Compound  Space group  Case  lab value  Functional  Remark  Result
rhombohedral PdCoSn6  R-3  -  -  PBEsol  -  mean atomic volume 23 Å³/atom
K2LiMnH6  P-3m1  -  -  HSE06  -  calculated energy gap 2.8 eV
theta-alumina  C2/m  uniaxial [100] strain of +1.2%  -  MACE-MPA-0 (machine-learned potential)  -  strain energy Es 0.823 meV/atom; tension-positive uniaxial stress 2.287 GPa
Mn15Co  Cmmm  on the lattice of V15Co  -  PBEsol  doubtful  net magnetic moment μ 0.4 μB per atom
trigonal LaTiPt2Ge2  P-3m1  -  -  WC  -  DOS near EF (about ±0.2 eV) 0.646 states/eV per atom
NbPt8  I4/mmm  -  -  MACE-MPA-0 (machine-learned potential)  -  modulus of rigidity (Hill average) 77.46 GPa; VRH-averaged elastic modulus E 211.3 GPa; elastic constant C11 369.0 GPa; elastic constant C12 185.9 GPa; elastic constant C13 223.1 GPa; elastic constant C33 332.5 GPa
tetragonal ordered CdSn0.5Ge0.5As2  I-42m  under +1.5% shear between [110] and [001]  -  SevenNet-l3i5 (machine-learned potential)  -  strain energy Es 0.433 meV/atom; shear stress σs 0.331 GPa
tetragonal LiAgCrO4  I-4  -  -  WC  -  mean atomic volume 14 Å³/atom
monoclinic Sc2YAlN4  Cm  -  -  HSEsol  -  calculated direct band gap 2.383 eV
Mg2SnTe4  I-42m  -  -  SG4  -  calculated energy gap 0.8 eV
monoclinic Zr2CN  C2/m  -  -  r²SCAN  -  mass density 6.878 g/cm^3; mean nearest-neighbour (NN) spacing 2.309 Å; lattice constant a 10.91 Å; lattice constant b 3.290 Å; unit-cell parameter c 5.696 Å; β angle of the conventional unit cell 100.0 degrees
monoclinic silver niobate  C2/m  -  AgNbO3 (perovskite type): density = 6.782 g/cm³ (X-ray cell volume)  r²SCAN  -  mass density 6.230 g/cm^3; mean nearest-neighbour (NN) spacing 1.973 Å; lattice constant a 10.41 Å; lattice constant b 3.772 Å; unit-cell parameter c 6.882 Å; β angle of the conventional unit cell 101.1 degrees
orthorhombic C2N2S2Se  Pnma  under an applied pressure of 1.5 GPa  -  HSE06+D3(BJ)  -  calculated direct band gap 3.431 eV; directionally averaged hole effective mass (harmonic mean) 1.722 m0
1T-HfSe2  P-3m1  -  -  r²SCAN+D3(BJ)  -  formation enthalpy -1.6 eV/atom
monoclinic Pb2BiNbO6  C2/m  -  -  HSE06  -  calculated direct band gap 2.846 eV
monoclinic manganese ditelluride  C2/m  -  -  rev-vdW-DF2  -  mean distance d_avg of the 6 nearest atoms from the Mn site 2.672 Å